DFT results

Crystal; Space group; Case; Functional; Result
Cd₃Se₂Te; Fdd2; -; HSE06 with spin-orbit coupling where it matters, at 300 K; m*_DOS,h (HSE06) 0.73 m_e
RuSi; Pnma; (101) face; r²SCAN; specific surface energy 2.17 J m-2
Li₄Mg₅O₁₂Ta₂; C2; -; r²SCAN; ΔEf -2.86 eV/atom
Ag₆Al₅BO₂₄Si₆; P2; -; HSE06; average volume per atom 17.4 Å3/atom
BaPtZn; P4/nmm; (001) face; r²SCAN; specific surface energy 0.26 J m-2
Al17P18H3; R3m; -; r²SCAN; ΔEf -0.64 eV/atom
zinc-blende BeO; -; sodium interstitial; r²SCAN, against HSE06's band edges; "donor level below the CBM 1.39 eV; acceptor ionisation energy (EA − EV) 7.63 eV; deepest defect transition level, from the nearer of the VBM and CBM 1.39 eV"
BaCuN; C2/c; -; r²SCAN+rVV10; "mass per unit volume 5.86 g/cc; E_hull (compound itself excluded from the hull) -27 meV/atom; cohesion energy 4.24 eV/atom; electronic density of states at the Fermi level N(EF) 0.03 per eV per atom"